Calculations on an O vacancy holding one H (charge 0; as H on metal; the missing O was bonded to 3 In and 1 Ga; nearest metals Zn at 1.7 Å, Ga at 1.8 Å, In at 2.5 Å, Zn at 2.9 Å and Zn at 3.5 Å) in a-In–Ga–Zn–O with cation ratio In:Ga:Zn = 3:1:2 with LAK on r²SCAN geometries (remark: not checked against measurements; a learned potential made the glass; this form is never the stable one in HSE06) yield an In, Ga and H hyperfine-induced ESR width (SD of the full spectrum about its centre) of 65.9 mT, an overall ESR hyperfine broadening from In, Ga and H nuclei (standard deviation σ, single dominant nucleus excluded) of 16.6 mT and a normalized participation ratio of the spin density (~170-atom cell) of 0.048.